DFT results

- α-Al2O3, vacancy–La defect pair (Vac_O–La_Al), net spin 0 μB at charge +2 and 1 μB at charge +1, in a metastable form at charge +2: HSE06 hybrid DFT (remark: such barriers missed their lab check, and real ones can be far lower) classical capture barrier from the configuration-coordinate curves (electron capture at charge +2) 1.49 eV, Marcus capture barrier (electron capture at charge +2) 1.35 eV, classical capture barrier from the configuration-coordinate curves (hole capture at charge +1) 1.13 eV, Marcus capture barrier (hole capture at charge +1) 1.02 eV